1. a-InGaO (In:Ga = 1:2), Ga atom (neighbours O at 1.81, 1.83, 1.83 and 1.85 Å; nearest metal Ga at 2.99 Å; 2.44 Å from the defect) at interstitial H (charge +1; as a hydroxyl; nearest metals Ga at 2.4 Å, In at 2.6 Å, In at 2.7 Å, In at 3.0 Å and Ga at 3.1 Å): HSE06 ΔSCF on r²SCAN geometries (remark: not checked against measurements; a learned potential made the glass; without the cell's charged background, about 0.2 eV higher per unit of positive charge) core-level Ga 2p binding-energy shift (relative to its element's mean in the defect-free film) 0.67 eV
2. Ge, P(Ge)-Ga(Ge) complex, at the measured lattice, charge 0, atom: Ga with 1 P at 2.41 Å and 3 Ge at 2.43 to 2.44 Å, part of the defect: r²SCAN ΔSCF (remark: such values missed their lab check, which had only other elements; one k-point can split like atoms by about 0.3 eV) core-level Ga 2p binding-energy shift (relative to Ga on Ge's site at charge -1) 0.55 eV, initial-state part of the Ga 2p shift (relative to Ga on Ge's site at charge -1) 0.48 eV, final-state (screening) part of the Ga 2p shift (relative to Ga on Ge's site at charge -1) 0.07 eV
3. a-InGaO (In:Ga = 3:1), Ga atom (neighbours O at 1.82, 1.86 and 1.87 Å; H at 1.55 Å; nearest metal Ga at 3.03 Å; 1.55 Å from the defect) at an O vacancy holding two H (charge 0; as two H on metals; the missing O was bonded to 2 In and 2 Ga; nearest metals Ga at 1.8 Å, In at 2.3 Å, Ga at 2.5 Å, In at 2.6 Å and Ga at 3.5 Å): LAK ΔSCF on r²SCAN geometries (remark: not checked against measurements; a learned potential made the glass) core-level Ga 2p binding-energy shift (relative to its element's mean in the defect-free film) -0.13 eV
4. amorphous Ga-Zn oxide (Ga:Zn = 5:1), Ga atom (neighbours O at 1.85, 1.86, 1.89, 1.94 and 2.25 Å; nearest metal Ga at 2.91 Å), defect-free, quenched sample 5: LAK ΔSCF on r²SCAN geometries (remark: not checked against measurements; a learned potential made the glass) core-level Ga 2p binding-energy shift (relative to its element's mean in the defect-free film) 0.12 eV